DFT results

rhombohedral GaTi in R-3m, no. 166 was studied in MACE-MPA-0 (machine-learned potential), where its volume equals 16.2 A^3/atom. tetragonal AgHgLi6 in P4/mmm, no. 123 was studied in PW91, where its volume equals 16.5 A^3/atom. monoclinic B4Ge in Cm, no. 8 was studied in DFT (PBEsol), where its volume equals 9.9 A^3/atom. Ga2Al2Sb3As in Fmm2 was studied in PET-OMAD-S (machine-learned potential), where its volume equals 27.2 A^3/atom. monoclinic Pt4SiGe3 in Pm, no. 6 was studied in PET-OMat-S (machine-learned potential), where its volume equals 16.5 A^3/atom. Within PBE+D4, rock salt CsBr in Fm-3m, no. 225 is found to have a volume of 48.6 A^3/atom. Within SevenNet-0 (machine-learned potential), orthorhombic Ta2WMo in Immm, no. 71 is found to have a volume of 17.0 A^3/atom. Cd2SeS in P-4m2 was studied in DFT (PBEsol), where its volume equals 26.5 A^3/atom. Within DFT (PBEsol), orthorhombic Cs2Te in Pnma, no. 62 is found to have a volume of 50.4 A^3/atom. Within DFT-LDA, cubic Zn3As2P4 in P-43m, no. 215 is found to have a volume of 19.6 A^3/atom. BiS2 in C2/m was studied in PET-OMat-S (machine-learned potential), where its volume equals 25.3 A^3/atom. Within DFT (PBE), monoclinic Sn2GeC3N8 in Pm, no. 6 is found to have a volume of 10.2 A^3/atom.